Calculated properties

Task: estimate the AM05 result for MoCu2Ru2Ni3 (Pmm2).
Answer: formation energy 0.16 eV per atom

Q: What does r²SCAN give for Mg6Sc6Zr2Ti (Fmmm)?
A: The formation energy is -0.04 eV per atom.

Q: What does HSE give for Ag2CdGeTeS3 (P1, no. 1)?
A: The formation energy is -0.38 eV per atom.

Q: What does GGA-PBEsol give for Cs3GaP2 (P21/c)?
A: The formation energy is -0.45 eV per atom.

Task: estimate the optB88-vdW result for PdBiTe (P213, no. 198).
Answer: formation energy -0.27 eV per atom

Q: What does HSE06+D3(BJ) give for a two-dimensional crystal of TaS5 (P21/m, no. 11) (1 layer) (remark: doubtful: it includes the strain energy of another functional's geometry)?
A: The formation energy is -0.52 eV per atom.

Q: What does PET-OMAD-S (machine-learned potential) give for Li2In4Bi2SeS3 (C2, no. 5)?
A: The formation energy is -0.51 eV per atom.

Q: What does MACE-MPA-0 (machine-learned potential) give for CaPtGeSi2 (I4mm, no. 107)?
A: The formation energy is -0.62 eV per atom.

Q: What does GGA-PBEsol give for Pd4Au3 (Immm)?
A: The formation energy is -0.07 eV per atom.

Q: What does LDA give for Sb4Se3 (R-3m, no. 166) (remark: doubtful: it includes the strain energy of another functional's geometry)?
A: The formation energy is -0.19 eV per atom.

Task: estimate the r²SCAN-L result for MgLaSn (P4/nmm, no. 129) (remark: doubtful: it includes the strain energy of another functional's geometry).
Answer: formation energy -0.63 eV per atom

Q: What does SG4 give for MgYPd4Sn2 (R-3m, no. 166) (remark: doubtful: it includes the strain energy of another functional's geometry)?
A: The formation energy is -0.80 eV per atom.

Q: What does HSE give for NiAu2Sn4 (C2/m) (remark: doubtful: it includes the strain energy of another functional's geometry)?
A: The formation energy is -0.16 eV per atom.

Q: What does HSE give for Hf3Ti3CuTe2 (P-62m, no. 189)?
A: The formation energy is -0.36 eV per atom.

Q: What does SevenNet-l3i5 (machine-learned potential) give for SrPd2Si2 (I4/mmm, no. 139)?
A: The formation energy is -0.75 eV per atom.

Q: What does r²SCAN+rVV10 give for Fe2SiGe7As3P5 (P1) (remark: doubtful: it includes the strain energy of another functional's geometry)?
A: The formation energy is -0.11 eV per atom.

Task: estimate the GGA-PBEsol result for Ba2LiAgHfS5 (P-1, no. 2).
Answer: formation energy -1.60 eV per atom

Task: estimate the GGA-PBEsol result for Sc6HfTi3N8 (Cm, no. 8).
Answer: formation energy -1.80 eV per atom

Task: estimate the PET-OMat-S (machine-learned potential) result for Rh3CoNi12 (P4/mmm, no. 123).
Answer: formation energy 0.03 eV per atom

Task: estimate the GGA-PBEsol result for Ca2Pd3Sb2 (C2/m, no. 12).
Answer: formation energy -0.78 eV per atom

Task: estimate the HSE result for IrNiO4 (I41md, no. 109) (remark: doubtful: it includes the strain energy of another functional's geometry).
Answer: formation energy -0.77 eV per atom

Q: What does SevenNet-0 (machine-learned potential) give for Ti2Mo2AlC3 (P3m1)?
A: The formation energy is -0.56 eV per atom.

Task: estimate the r²SCAN result for CdHg6SeTeS5 (Cm, no. 8).
Answer: formation energy -0.29 eV per atom

Q: What does vdW-DF2 give for MgSc3Ru2 (P4/mmm) (remark: doubtful: it includes the strain energy of another functional's geometry)?
A: The formation energy is -0.54 eV per atom.

Q: What does r²SCAN give for a two-dimensional crystal of TiP2O6F2 (P-3, no. 147) (1 layer) (remark: doubtful: it includes the strain energy of another functional's geometry)?
A: The formation energy is -2.79 eV per atom.

Task: estimate the PET-OMat-S (machine-learned potential) result for IrFe4Ru4 (I4/mmm, no. 139).
Answer: formation energy 0.10 eV per atom

Task: estimate the r²SCAN+SOC result for La5SiTe4 (I4/m, no. 87) (remark: doubtful: it includes the strain energy of another functional's geometry).
Answer: formation energy -1.68 eV per atom

Task: estimate the GGA-PBEsol result for Zr2AuC (Cmcm, no. 63).
Answer: formation energy -0.81 eV per atom

Task: estimate the LDA result for B4PAs2Sb (R3m, no. 160) (remark: doubtful: it includes the strain energy of another functional's geometry).
Answer: formation energy 0.05 eV per atom

Q: What does LDA give for a two-dimensional crystal of diindium pentatelluride (C2/m, no. 12) (1 layer) (remark: doubtful: it includes the strain energy of another functional's geometry)?
A: The formation energy is -0.09 eV per atom.

Q: What does SOGGA give for AgAu3Hg4S4 (P-1, no. 2) (remark: doubtful: it includes the strain energy of another functional's geometry)?
A: The formation energy is -0.06 eV per atom.

Q: What does MACE-MPA-0+D3(BJ) (machine-learned potential) give for MgCd2SSe2 (Cmc21)?
A: The formation energy is -0.86 eV per atom.